First-principles data

Calculations on Ta2O5 (space group Pmmn) (+2.25% biaxial strain in the (001) plane, other dimensions held) with vdW-DF yield a mean electron mass of 0.43 electron masses.
With RPBE, we obtain for a sheet of ordered In0.5Ga0.5S (both in-plane lattice constants changed by +1%) a mean electron mass of 0.23 electron masses.